aqueous cleavage of the Si-O bond of Si(C2H5)(OH)2-OSiH3 (a cluster model of a low-k film or a silane's monolayer) by water (helped by H3PO4), 1 M etchant, 3 more waters treated explicitly, associative channel
functional: ωB97M-V/C-PCM//B3LYP-D4
remark: this method missed its lab check; the change with temperature is unreliable
common logarithm of the transition-state theory (TST) rate per bond per second in 1 molar etchant at 80 °C: -5.1
common logarithm of the transition-state theory (TST) rate per bond per second in 1 molar etchant at 160 °C: -4.0

4H-silicon carbide, P–N complex (P_C–N_C), 4H polytype, charge 0, on the C site with 4 Si at 1.89 Å and the C site with 4 Si at 1.88 to 1.90 Å, atom: N with 4 Si at 1.82 to 1.97 Å, part of the defect
functional: r2SCAN
QTAIM atomic charge of N in the ground state: -2.32 e

Sn-O bond scission by aqueous OH⁻ in Sn(OH)₃-OSi(OH)₃ (a model cluster for Sn silicate), 1 M etchant, +3 explicit H2O, hydrolytic cleavage
functional: ωB97M-V/SMD//B3LYP-D4
remark: this method missed its lab check; no saddle was found, so a constrained structure stands in for it; includes the metal's uptake of water; the metal may hold too few waters; forms with a further bridge, which can be much lower, were left out
ΔE‡ for Sn–O cleavage relative to separated reactants: -156.0 kJ mol⁻¹

wurtzite ZnO (space group P63mc), N on O's site next to N on O's site, charge +2, C1 symmetry, atom: the other of the defect's two N, with 1 N and 2 Zn as neighbours
functional: r2SCAN
remark: the structure may be metastable in r2SCAN; the structure changed as it relaxed
on-site IFC along the stiffest principal axis (rest of the lattice fixed): 131.8 eV/Å²
on-site force constant along the intermediate principal axis (all other atoms fixed): 2.68 eV/Å²
self-force constant along the softest principal axis with the rest of the lattice frozen: 1.06 eV/Å²